LDA run on rock-salt PbSe finished: longitudinal speed of sound in a polycrystal = 3.427 km/s, transverse speed of sound in a polycrystal = 1.929 km/s, elastic Debye temperature = 211.7 K [observed: longitudinal speed of sound 3220 m/s (NaCl type), transverse speed of sound 1750 m/s, or 1.75 km/s (300 K, ultrasonic pulse-echo), Debye temperature 138 K (cubic, single crystal)]